Compound  Space group  Method  Bulk modulus of elasticity [GPa]
Ca5Sb4  Cmce  r2SCAN+rVV10  42.1